{"compound": "MgYNi2Ga2", "space_group": "C2/m, no. 12", "method": "HSE06", "mean density of states in a window of roughly ±0.4 eV centred on EF [states/eV per atom]": 0.465}
{"compound": "Al3PNSb", "space_group": "P3m1", "method": "HSE06", "mean density of states in a window of roughly ±0.4 eV centred on EF [states/eV per atom]": 0.120, "C11 [GPa]": 39.81, "C12 [GPa]": 112.1, "C13 [GPa]": 64.45, "C33 [GPa]": 192.3, "C44 [GPa]": 21.75}
{"compound": "InGaAl2B2Sb6", "space_group": "Cm", "method": "r²SCAN+SOC", "mean density of states in a window of roughly ±0.4 eV centred on EF [states/eV per atom]": 0.057}
{"compound": "Co2RhNi3Mg6", "space_group": "Immm, no. 71", "system": "-2% biaxial strain in the (001) plane", "method": "r²SCAN+SOC", "mean density of states in a window of roughly ±0.4 eV centred on EF [states/eV per atom]": 0.616, "elastic strain energy [meV/atom]": 8.394, "average in-plane stress (tensile positive) [GPa]": -5.137}
{"compound": "TaMoCoPt", "space_group": "P-1, no. 2", "method": "PBEsol", "mean density of states in a window of roughly ±0.4 eV centred on EF [states/eV per atom]": 0.748}
{"compound": "Sr4PtAu", "space_group": "P-1, no. 2", "method": "GAM", "mean density of states in a window of roughly ±0.4 eV centred on EF [states/eV per atom]": 0.728}
{"compound": "Ru2CuAl9", "space_group": "P-3m1, no. 164", "method": "HSE12s", "mean density of states in a window of roughly ±0.4 eV centred on EF [states/eV per atom]": 0.270}
{"compound": "TaNb2C3", "space_group": "P-62c, no. 190", "method": "TM", "mean density of states in a window of roughly ±0.4 eV centred on EF [states/eV per atom]": 0.582}
{"compound": "La2MgScNi4Ga4", "space_group": "C2/m, no. 12", "method": "PBEsol", "mean density of states in a window of roughly ±0.4 eV centred on EF [states/eV per atom]": 0.749, "GH [GPa]": 25.28, "Hill-averaged Young's modulus [GPa]": 69.53, "largest normal-mode wavenumber at the simulation cell's Brillouin-zone center [cm-1]": 283.7, "mixing enthalpy with respect to P-3m1 LaScNi2Ga2 and P-3m1 LaMgNi2Ga2 [meV/atom]": 8.951, "isotropic Poisson ratio (VRH)": 0.375}
{"compound": "IrO3", "space_group": "R-3c, no. 167", "method": "r²SCAN", "mean density of states in a window of roughly ±0.4 eV centred on EF [states/eV per atom]": 0.531}
{"compound": "ordered Si0.5Ge0.5", "space_group": "I213, no. 199", "system": "on the lattice of SiSn", "method": "HSE06", "mean density of states in a window of roughly ±0.4 eV centred on EF [states/eV per atom]": 0.075}
{"compound": "V3Mo3Al2C4", "space_group": "P-3m1, no. 164", "method": "r²SCAN", "mean density of states in a window of roughly ±0.4 eV centred on EF [states/eV per atom]": 0.659}
{"compound": "Ag3Au3Zn4", "space_group": "C2/m", "method": "LDA (VWN)", "mean density of states in a window of roughly ±0.4 eV centred on EF [states/eV per atom]": 0.255}
{"compound": "Y3Zr3Sb2As4", "space_group": "P-1, no. 2", "method": "PBEsol", "mean density of states in a window of roughly ±0.4 eV centred on EF [states/eV per atom]": 0.431, "GH [GPa]": 51.40, "Hill-averaged Young's modulus [GPa]": 130.6, "largest normal-mode wavenumber at the simulation cell's Brillouin-zone center [cm-1]": 239.2, "mixing enthalpy with respect to R-3m YZrSb2 and R-3m YZrAs2 [meV/atom]": 21.65, "isotropic Poisson ratio (VRH)": 0.271}
{"compound": "Au9InSb2", "space_group": "P-3m1, no. 164", "method": "WC", "remark": "doubtful", "mean density of states in a window of roughly ±0.4 eV centred on EF [states/eV per atom]": 0.313}
{"compound": "MgMn2O3", "space_group": "Immm, no. 71", "method": "PBEsol", "remark": "not the ground state", "mean density of states in a window of roughly ±0.4 eV centred on EF [states/eV per atom]": 0.328, "DOS spin polarization near EF [%]": 8.11, "largest normal-mode wavenumber at the simulation cell's Brillouin-zone center [cm-1]": 470.3, "largest atomic spin magnetic moment [μB]": 4.022}
{"compound": "LiS8", "space_group": "C2/m, no. 12", "method": "HSEsol", "mean density of states in a window of roughly ±0.4 eV centred on EF [states/eV per atom]": 0.231}
{"compound": "W3ZnCd2Al6", "space_group": "Fmmm, no. 69", "method": "HSE06", "mean density of states in a window of roughly ±0.4 eV centred on EF [states/eV per atom]": 0.071, "largest normal-mode wavenumber at the simulation cell's Brillouin-zone center [cm-1]": 379.3, "mixing enthalpy with respect to I4/mmm WZnAl2 and I4/mmm WCdAl2 [meV/atom]": 10.79}
{"compound": "La3SbBiAs", "space_group": "C2/c, no. 15", "system": "at 1 GPa", "method": "optB88-vdW", "mean density of states in a window of roughly ±0.4 eV centred on EF [states/eV per atom]": 0.192}
{"compound": "LaSc2InN", "space_group": "P4/mmm", "method": "TM", "mean density of states in a window of roughly ±0.4 eV centred on EF [states/eV per atom]": 0.600}
{"compound": "SnSTe", "space_group": "F-43m, no. 216", "method": "r²SCAN", "mean density of states in a window of roughly ±0.4 eV centred on EF [states/eV per atom]": 0.269}
{"compound": "YFeSi2", "space_group": "C2/m, no. 12", "method": "r²SCAN", "mean density of states in a window of roughly ±0.4 eV centred on EF [states/eV per atom]": 0.645, "largest normal-mode wavenumber at the simulation cell's Brillouin-zone center [cm-1]": 403.2}
{"compound": "MnBiSbO6", "space_group": "P312", "method": "r²SCAN+SOC", "mean density of states in a window of roughly ±0.4 eV centred on EF [states/eV per atom]": 0.130, "largest atomic spin magnetic moment [μB]": 4.526, "maximum absolute m_orb over all atomic sites [μB]": 0.003}
{"compound": "In4B2As3Sb3", "space_group": "P3m1, no. 156", "method": "PBEsol", "remark": "doubtful", "mean density of states in a window of roughly ±0.4 eV centred on EF [states/eV per atom]": 0.216}
{"compound": "Cr3Pd2", "space_group": "Fmmm, no. 69", "method": "HSE06", "mean density of states in a window of roughly ±0.4 eV centred on EF [states/eV per atom]": 0.713}
{"compound": "Pt4AgTi5", "space_group": "Pmmm", "method": "r²SCAN", "mean density of states in a window of roughly ±0.4 eV centred on EF [states/eV per atom]": 0.991, "largest normal-mode wavenumber at the simulation cell's Brillouin-zone center [cm-1]": 279.8}
{"compound": "Sc2Co", "space_group": "I4/mcm, no. 140", "method": "HSE06", "mean density of states in a window of roughly ±0.4 eV centred on EF [states/eV per atom]": 0.813}
{"compound": "VMoCu2Al2", "space_group": "P4mm, no. 99", "method": "OFR2", "mean density of states in a window of roughly ±0.4 eV centred on EF [states/eV per atom]": 0.498, "mixing enthalpy with respect to P4/nmm VCuAl and P4/nmm MoCuAl [meV/atom]": -6.915}
{"compound": "SrCdAl4", "space_group": "Cmmm, no. 65", "method": "HISS", "mean density of states in a window of roughly ±0.4 eV centred on EF [states/eV per atom]": 0.343}
{"compound": "BaInN", "space_group": "P4/nmm", "method": "PBEsol", "mean density of states in a window of roughly ±0.4 eV centred on EF [states/eV per atom]": 0.238, "largest normal-mode wavenumber at the simulation cell's Brillouin-zone center [cm-1]": 556.3}
{"compound": "Ga2Al4N5P", "space_group": "P3m1", "system": "+1.5% biaxial strain in the (11-20) plane", "method": "HSE06", "mean density of states in a window of roughly ±0.4 eV centred on EF [states/eV per atom]": 0.033, "elastic strain energy [meV/atom]": 5.587, "average in-plane stress (tensile positive) [GPa]": 5.084}
{"compound": "Ba2CdIn", "space_group": "Immm, no. 71", "method": "r²SCAN", "mean density of states in a window of roughly ±0.4 eV centred on EF [states/eV per atom]": 0.697}